Computed values

Calculations on Be on Hf's site in monoclinic HfO2 [P21/c] (charge -2, Be relaxed off the site, like an interstitial beside a vacancy) with DFT-r2SCAN yield a distance from Be to O (the 4th nearest O among the neighbors of Be and of its starting site) of 2.92 Å, a stretching force constant between Be and O (the 4th nearest O among the neighbors of Be and of its starting site) of -1.1 eV/Å², a distance from Be to O (the 5th nearest O among the neighbors of Be and of its starting site) of 3.04 Å, a stretching force constant between Be and O (the 5th nearest O among the neighbors of Be and of its starting site) of -1.2 eV/Å², a distance from Be to O (the 6th to 7th nearest O among the neighbors of Be and of its starting site) of 3.06 Å and a stretching force constant between Be and O (the 6th to 7th nearest O among the neighbors of Be and of its starting site) of -0.9 eV/Å².